Compound; Symmetry; Case; Theory; Remark; Result; measured
orthorhombic Ag3In2; Fddd, orthorhombic; -; DFT-r2SCAN; -; "density 9.124 g/cm³; mean distance to the nearest neighbour 2.855 Å; lattice constant a 3.146 Å; lattice constant b 9.857 Å; lattice constant c 25.97 Å; mean distance from the Ag site to its 8 nearest neighbours 2.950 Å"; -
orthorhombic PbMgF4; Cmcm, orthorhombic; -; DFT-r2SCAN; -; "density 6.342 g/cm³; mean distance to the nearest neighbour 2.052 Å; lattice constant a 4.042 Å; lattice constant c 5.561 Å; mean distance from the Pb site to its 8 nearest neighbours 2.615 Å"; -
La2Mg5Si3; P4mm; -; DFT-r2SCAN; -; "density 3.530 g/cm³; mean distance to the nearest neighbour 2.751 Å; lattice constant a 4.371 Å; lattice constant c 11.91 Å; mean distance from the La site to its first shell of neighbours 3.435 Å"; -
orthorhombic Mg6ZnAl; Amm2, orthorhombic; -; DFT-r2SCAN; -; "density 2.458 g/cm³; mean distance to the nearest neighbour 3.035 Å; lattice constant a 8.608 Å; lattice constant b 6.136 Å; lattice constant c 18.28 Å"; -
rhombohedral KCd2BO3F2; R32, rhombohedral; -; DFT-PBEsol; -; "density 3.378 g/cm³; mean distance to the nearest neighbour 1.882 Å; lattice constant a 5.168 Å; mean distance from the Cd site to its 4 nearest neighbours 2.142 Å"; -
orthorhombic ZrHf2TaSi4; Pmmm, orthorhombic; -; DFT-r2SCAN; -; "density 8.964 g/cm³; mean distance to the nearest neighbour 2.669 Å; lattice constant a 3.805 Å; lattice constant b 4.796 Å; lattice constant c 7.527 Å; mean distance from the Zr site to its 4 nearest neighbours 2.677 Å"; -
orthorhombic K4AuI2Cl; Cmmm, orthorhombic; -; DFT-HSE06; -; "density 3.225 g/cm³; mean distance to the nearest neighbour 3.402 Å"; -
orthorhombic Pb4SSe3; Cmmm, orthorhombic; -; DFT-r2SCAN; -; "density 7.922 g/cm³; mean distance to the nearest neighbour 3.044 Å; lattice constant a 8.667 Å; lattice constant b 12.26 Å; lattice constant c 4.333 Å; mean distance from the Pb site to its 6 nearest neighbours 3.064 Å"; -
tetragonal Co5AlCu; I4mm, tetragonal; -; DFT-PBEsol; -; "density 8.412 g/cm³; mean distance to the nearest neighbour 2.424 Å; lattice constant a 2.562 Å; lattice constant c 23.16 Å; mean distance from the Al site to its 12 nearest neighbours 2.504 Å"; -
tetragonal Sr2ZrO2Te2; I4/mmm, tetragonal; -; DFT-HSE06; -; "density 5.667 g/cm³; mean distance to the nearest neighbour 2.594 Å; lattice constant a 4.309 Å; lattice constant c 17.48 Å; mean distance from the Te site to its first shell of neighbours 2.953 Å"; -
orthorhombic AlCo; Pnma, orthorhombic; -; DFT-PBEsol; -; "density 6.106 g/cm³; mean distance to the nearest neighbour 2.429 Å; lattice constant a 4.710 Å; lattice constant b 4.038 Å; lattice constant c 4.914 Å; mean distance from the Al site to its 11 nearest neighbours 2.544 Å"; AlCo (Pm-3m): density = 6.04 g/cm³ (given as specific gravity)
TaPt2Se4Te2; Cm; -; rev-vdW-DF2; -; "density 8.973 g/cm³; mean distance to the nearest neighbour 2.567 Å; lattice constant a 19.18 Å; lattice constant b 3.713 Å; lattice constant c 5.938 Å; β of the conventional cell 91.30 °"; -
monoclinic Cu3AgZn2Si2S8; C2, monoclinic; -; DFT-HSE06; -; "density 4.058 g/cm³; mean distance to the nearest neighbour 2.225 Å; lattice constant a 7.466 Å; lattice constant b 10.88 Å; lattice constant c 7.474 Å; β of the conventional cell 90.01 °"; -
orthorhombic PbNa2GeO4; I222, orthorhombic; -; DFT-r2SCAN; -; "density 5.806 g/cm³; mean distance to the nearest neighbour 2.012 Å; lattice constant a 5.751 Å; lattice constant b 5.752 Å; lattice constant c 6.740 Å; mean distance from the Na site to its 4 nearest neighbours 2.220 Å"; -
Pt4Ni3PdAu4Al4; I4mm; -; DFT-r2SCAN; -; "density 14.13 g/cm³; mean distance to the nearest neighbour 2.559 Å; lattice constant a 5.739 Å; lattice constant c 13.97 Å; mean distance from the Al site to its 12 nearest neighbours 2.645 Å"; -
rhombohedral NbB3; R-3m, rhombohedral; -; DFT-r2SCAN; -; "density 5.783 g/cm³; mean distance to the nearest neighbour 1.872 Å; lattice constant a 3.048 Å; lattice constant c 26.84 Å; mean distance from the Nb site to its 10 nearest neighbours 2.398 Å"; -
monoclinic Co3PtAl2; Cm, monoclinic; -; DFT-PBEsol; -; "density 9.756 g/cm³; mean distance to the nearest neighbour 2.446 Å; lattice constant a 10.61 Å; lattice constant b 2.698 Å; lattice constant c 5.172 Å; β of the conventional cell 101.7 °"; -
InFeRh4Al2; P4/mmm; -; DFT-r2SCAN; not the ground state; "density 9.353 g/cm³; mean distance to the nearest neighbour 2.619 Å; lattice constant a 4.306 Å; lattice constant c 6.093 Å; mean distance from the In site to its 8 nearest neighbours 2.675 Å"; -
hexagonal W2NbS6; P-6m2, hexagonal; -; r2SCAN+D3(BJ); -; "density 6.353 g/cm³; mean distance to the nearest neighbour 2.425 Å; lattice constant a 3.220 Å; lattice constant c 19.01 Å; mean distance from the Nb site to its 6 nearest neighbours 2.446 Å"; -
trigonal HfV3Mg2C2; P3m1, trigonal; -; DFT-r2SCAN; -; "density 5.766 g/cm³; mean distance to the nearest neighbour 2.296 Å; lattice constant a 3.060 Å; lattice constant c 14.34 Å; mean distance from the Mg site to its 12 nearest neighbours 3.061 Å"; -
cubic NiAlPb; F-43m, cubic; -; DFT-r2SCAN; -; "density 8.816 g/cm³; mean distance to the nearest neighbour 2.617 Å; lattice constant a 6.043 Å; mean distance from the Pb site to its 4 nearest neighbours 2.617 Å"; -
Ti6Ga2N; Fm-3m; -; DFT-r2SCAN; -; "density 5.490 g/cm³; mean distance to the nearest neighbour 2.251 Å; lattice constant a 8.108 Å; mean distance from the N site to its 6 nearest neighbours 2.075 Å"; -
tetragonal MnCdNi2; I4/mmm, tetragonal; -; DFT-PBEsol; -; "density 9.068 g/cm³; mean distance to the nearest neighbour 2.596 Å; lattice constant a 3.900 Å; lattice constant c 6.855 Å; mean distance from the Ni site to its 12 nearest neighbours 2.650 Å"; -
tetragonal La2Pt4InCd3; P-4m2, tetragonal; -; DFT-r2SCAN; -; "density 11.23 g/cm³; mean distance to the nearest neighbour 2.812 Å; lattice constant a 4.309 Å; lattice constant c 12.03 Å; mean distance from the Cd site to its first shell of neighbours 2.707 Å"; -
AsSe; P63/mmc; at 4.5 GPa; r2SCAN+D3(BJ); -; "density 5.353 g/cm³; mean distance to the nearest neighbour 2.613 Å; shortest distance from As to another atom 2.613 Å"; AsSe (monoclinic, P21/c) at ambient pressure: density = 4.811 g/cm³
orthorhombic Cu3Mo13; Amm2, orthorhombic; -; DFT-r2SCAN; -; "density 9.929 g/cm³; mean distance to the nearest neighbour 2.648 Å; lattice constant a 6.309 Å; lattice constant b 8.776 Å; lattice constant c 8.688 Å; mean distance from the Cu site to its 14 nearest neighbours 2.868 Å"; -
trigonal Hf3RuCo2; P-3m1, trigonal; -; DFT-PBEsol; -; "density 13.26 g/cm³; mean distance to the nearest neighbour 2.710 Å; lattice constant a 4.467 Å; lattice constant c 10.94 Å; mean distance from the Ru site to its 8 nearest neighbours 2.745 Å"; -
tetragonal Fe6GaIn; P4/mmm, tetragonal; -; DFT-r2SCAN; -; "density 8.317 g/cm³; mean distance to the nearest neighbour 2.584 Å; lattice constant a 3.763 Å; lattice constant c 7.327 Å; mean distance from the In site to its 12 nearest neighbours 2.684 Å"; -
NaRuO3; R-3m; -; DFT-r2SCAN; -; "density 4.517 g/cm³; mean distance to the nearest neighbour 2.038 Å; lattice constant a 5.314 Å; lattice constant c 15.52 Å; mean distance from the Na site to its 9 nearest neighbours 2.682 Å"; -
orthorhombic MnGa2BiO8; Cmmm, orthorhombic; -; DFT-r2SCAN; -; "density 6.905 g/cm³; mean distance to the nearest neighbour 1.923 Å; lattice constant a 6.425 Å; lattice constant b 6.477 Å; lattice constant c 6.141 Å; mean distance from the Bi site to its 6 nearest neighbours 2.095 Å"; -
Ni2SnSb; Amm2; -; DFT-PBEsol; -; "density 9.219 g/cm³; mean distance to the nearest neighbour 2.579 Å; lattice constant a 3.907 Å; lattice constant b 3.452 Å; lattice constant c 9.559 Å; mean distance from the Ni site to its 8 nearest neighbours 2.633 Å"; -
tetragonal dizirconium silicide; I4/mmm, tetragonal; -; DFT-r2SCAN; -; "density 5.976 g/cm³; mean distance to the nearest neighbour 2.771 Å; lattice constant a 3.912 Å; lattice constant c 15.29 Å; shortest distance from Zr to another atom 2.766 Å"; Zr2Si (I4/mcm): density = 5.99 g/cm³